Ag$_2$ZnPbTe$_4$ [I$\bar{4}$2m], at 3 GPa | HSE06 | mean atomic volume: 31.1 A^3/atom